{"formula": "wurtzite AlN with Lu on 25% of the cation sites", "case": "stress-free, one quasi-random Al36Lu12N48 cell, single domain", "xc": "r2SCAN+rVV10", "remark": "this method missed its lab check", "piezoelectric coefficient d33 [pm/V]": 12.5, "piezoelectric coefficient d31 [pm/V]": -5.1, "piezoelectric coefficient d15 [pm/V]": -3.3, "effective thin-film piezoelectric constant d33,f, clamped in plane, along c [pm/V]": 7.67}
{"formula": "wurtzite AlN with Ge on 12.5% of the cation sites and compensating vacancies on 4.17% of the cation sites", "case": "stress-free, one quasi-random Al40Ge6N48 cell, single domain", "xc": "DFT-LDA", "remark": "the same calculation in r2SCAN+rVV10 missed its lab check", "piezoelectric coefficient d33 [pm/V]": 6.2, "piezoelectric coefficient d31 [pm/V]": -2.5, "piezoelectric coefficient d15 [pm/V]": -3.5, "effective thin-film piezoelectric constant d33,f, clamped in plane, along c [pm/V]": 4.72}
{"formula": "wurtzite-type Al0.75Sc0.25N substituted with magnesium on 18.8% of the cation sites and compensating nitrogen vacancies on 6.25% of the nitrogen sites", "case": "zero stress, single Al27Sc12Mg9N45 SQS, monodomain state", "xc": "r2SCAN+rVV10", "remark": "this method missed its lab check; uncertain, as one strain is very soft", "piezoelectric coefficient d33 [pm/V]": 368.5, "piezoelectric coefficient d31 [pm/V]": -108.9, "piezoelectric coefficient d15 [pm/V]": -1.7}
{"formula": "w-GaN:B with B at 16.7% of cation sites", "case": "zero stress, single Ga40B8N48 SQS, monodomain state", "xc": "r²SCAN", "remark": "the same calculation in r2SCAN+rVV10 missed its lab check; functionals disagree widely", "piezoelectric coefficient d33 [pm/V]": 0.4, "effective thin-film piezoelectric constant d33,f, clamped in plane, along c [pm/V]": 0.07}
{"formula": "hexagonal wurtzite Al0.75Sc0.25N with a cation-site Si fraction of 4.17% and an anion-site C fraction of 4.17%", "case": "zero stress, single Al34Sc12Si2C2N46 SQS, monodomain state", "xc": "GGA-PBEsol", "remark": "the same calculation in r2SCAN+rVV10 missed its lab check", "piezoelectric coefficient d33 [pm/V]": 20.2, "piezoelectric coefficient d31 [pm/V]": -7.2, "piezoelectric coefficient d15 [pm/V]": -2.6, "effective thin-film piezoelectric constant d33,f, clamped in plane, along c [pm/V]": 11.70}
{"formula": "polar orthorhombic Hf0.5Zr0.5O2 (space group Pca2_1) with 6.25% of the cations replaced by Lu and 6.25% by Ta", "case": "stress-free, one Hf14Zr14Lu2Ta2O64 SQS, monodomain, 1 = long axis, 3 = polarization direction with fluorite as the nonpolar reference", "xc": "r²SCAN", "remark": "not checked against measurements", "piezoelectric coefficient d33 [pm/V]": -1.7, "piezoelectric coefficient d31 [pm/V]": -4.2, "piezoelectric coefficient d32 [pm/V]": -2.1, "piezoelectric coefficient d15 [pm/V]": -3.6, "piezoelectric coefficient d24 [pm/V]": 7.7, "effective thin-film piezoelectric constant d33,f, clamped in plane, along c [pm/V]": -3.54}
{"formula": "wurtzite AlN with B on 8.33% of the cation sites and Y on 8.33% of the cation sites", "case": "stress-free, one quasi-random Al40B4Y4N48 cell, single domain", "xc": "r²SCAN", "remark": "the same calculation in r2SCAN+rVV10 missed its lab check", "piezoelectric coefficient d33 [pm/V]": 7.1, "piezoelectric coefficient d31 [pm/V]": -2.8, "piezoelectric coefficient d15 [pm/V]": -3.0, "effective thin-film piezoelectric constant d33,f, clamped in plane, along c [pm/V]": 5.11}
{"formula": "wurtzite GaN with compensating vacancies on 2.08% of the cation sites and compensating vacancies on 2.08% of the N sites", "case": "stress-free, Ga47N47 cell, single domain", "xc": "r²SCAN", "remark": "not checked against measurements", "piezoelectric coefficient d33 [pm/V]": 2.7, "piezoelectric coefficient d31 [pm/V]": -1.5, "piezoelectric coefficient d15 [pm/V]": -3.3, "effective thin-film piezoelectric constant d33,f, clamped in plane, along c [pm/V]": 1.96}
{"formula": "w-Al0.67Sc0.33N:Y with Y at 12.5% of cation sites", "case": "zero stress, single Al26Sc16Y6N48 SQS, monodomain state", "xc": "HSE", "remark": "the same calculation in r2SCAN+rVV10 missed its lab check", "piezoelectric coefficient d33 [pm/V]": 33.8, "piezoelectric coefficient d31 [pm/V]": -12.5, "piezoelectric coefficient d15 [pm/V]": -2.3, "effective thin-film piezoelectric constant d33,f, clamped in plane, along c [pm/V]": 15.74}
{"formula": "wurtzite Al0.75Sc0.25N with Gd on 12.5% of the cation sites", "case": "stress-free, one quasi-random Al30Sc12Gd6N48 cell, single domain", "xc": "HSE", "remark": "the same calculation in r2SCAN+rVV10 missed its lab check", "piezoelectric coefficient d33 [pm/V]": 21.9, "piezoelectric coefficient d31 [pm/V]": -8.4, "piezoelectric coefficient d15 [pm/V]": -3.1, "effective thin-film piezoelectric constant d33,f, clamped in plane, along c [pm/V]": 11.86}
{"formula": "polar orthorhombic (Pca21) HfO2 with Ce on 6.25% of the cation sites", "case": "stress-free, one quasi-random Hf30Ce2O64 cell, single domain, axis 1 the long one and 3 along the polarization as counted from fluorite", "xc": "GGA-PBEsol", "remark": "not checked against measurements", "piezoelectric coefficient d33 [pm/V]": -2.3, "piezoelectric coefficient d31 [pm/V]": -2.5, "piezoelectric coefficient d32 [pm/V]": -1.9, "piezoelectric coefficient d15 [pm/V]": -2.2, "piezoelectric coefficient d24 [pm/V]": 7.7, "effective thin-film piezoelectric constant d33,f, clamped in plane, along c [pm/V]": -3.74}
{"formula": "Pca2_1 Hf0.5Zr0.5O2:Y with 6.25% Y on the cation sublattice and 1.56% compensating plus 3.12% uncompensated V_O on the O sublattice", "case": "stress-free, one Hf15Zr15Y2O61 SQS, monodomain, 1 = long axis, 3 = polarization direction with fluorite as the nonpolar reference", "xc": "GGA-PBEsol", "remark": "not checked against measurements", "piezoelectric coefficient d33 [pm/V]": -3.6, "piezoelectric coefficient d31 [pm/V]": -0.8, "piezoelectric coefficient d32 [pm/V]": -2.5, "piezoelectric coefficient d15 [pm/V]": -2.4, "piezoelectric coefficient d24 [pm/V]": 8.4, "effective thin-film piezoelectric constant d33,f, clamped in plane, along c [pm/V]": -4.78}
{"formula": "wurtzite AlN co-doped with B (4.17% of cation sites) and Lu (4.17% of cation sites)", "case": "zero stress, single Al44B2Lu2N48 SQS, monodomain state", "xc": "r²SCAN", "remark": "the same calculation in r2SCAN+rVV10 missed its lab check", "piezoelectric coefficient d33 [pm/V]": 5.3, "piezoelectric coefficient d31 [pm/V]": -2.2, "piezoelectric coefficient d15 [pm/V]": -2.3, "effective thin-film piezoelectric constant d33,f, clamped in plane, along c [pm/V]": 4.00}
{"formula": "Cr-doped polar orthorhombic HfO2 (Pca2₁) with Cr on 6.25% of cation sites and charge-compensating vacancies on 1.56% of O sites", "case": "stress-free, one Hf30Cr2O63 SQS, monodomain, 1 = long axis, 3 = polarization direction with fluorite as the nonpolar reference", "xc": "HSE", "remark": "not checked against measurements", "piezoelectric coefficient d33 [pm/V]": -2.4, "piezoelectric coefficient d31 [pm/V]": -3.9, "piezoelectric coefficient d32 [pm/V]": -1.1, "piezoelectric coefficient d15 [pm/V]": -4.9, "piezoelectric coefficient d24 [pm/V]": 4.3, "effective thin-film piezoelectric constant d33,f, clamped in plane, along c [pm/V]": -3.67}
{"formula": "polar orthorhombic HfO2 (space group Pca2_1) with 6.25% of the cations replaced by Gd and 6.25% by Ta", "case": "stress-free, one Hf28Gd2Ta2O64 SQS, monodomain, 1 = long axis, 3 = polarization direction with fluorite as the nonpolar reference", "xc": "r2SCAN+rVV10", "remark": "not checked against measurements", "piezoelectric coefficient d33 [pm/V]": -2.4, "piezoelectric coefficient d31 [pm/V]": -2.8, "piezoelectric coefficient d32 [pm/V]": -1.8, "piezoelectric coefficient d15 [pm/V]": -2.4, "piezoelectric coefficient d24 [pm/V]": 7.2, "effective thin-film piezoelectric constant d33,f, clamped in plane, along c [pm/V]": -3.83}
{"formula": "w-AlN with 12.5% Si and 4.17% compensating vacancies on the cation sublattice", "case": "zero stress, single Al40Si6N48 SQS, monodomain state", "xc": "r2SCAN+rVV10", "remark": "this method missed its lab check", "piezoelectric coefficient d33 [pm/V]": 5.3, "piezoelectric coefficient d31 [pm/V]": -2.1, "piezoelectric coefficient d15 [pm/V]": -2.7, "effective thin-film piezoelectric constant d33,f, clamped in plane, along c [pm/V]": 4.14}